| Compound | Symmetry | System | Method | Remark | ⁶⁹Ga isotropic hyperfine coupling [MHz] | Ga-69 dipolar hyperfine constant A_dip (A∥ = A_iso + 2A_dip) [MHz] |
|---|---|---|---|---|---|---|
| wurtzite GaN | P63mc | Au on Ga's site, charge 0, spin 1, about Cs symmetry, nucleus: Ga with 4 N at 1.93 to 1.95 Å, 3.34 Å from the atom with the most spin | HSE06 hybrid DFT | the ground state is unsure; the isotropic part lacks core polarization | -22.4 | 0.88 |